DFT results

According to r2SCAN, LaCuSi (P63/mmc) (remark: without LO-TO splitting) has a highest Γ-point phonon frequency of 282 cm^-1.

At the PBEsol level, the rubidium cesium niobium oxide Rb2CsNbO4 (I-42m) shows a volumetric mass density of 3.907 g/cm3, an average nearest-neighbor distance of 2.222 Å, a cell parameter a of 6.155 Å, a unit-cell edge length c of 10.34 Å and a ⟨d⟩ from the Cs site to its 4 NNs of 3.012 Å.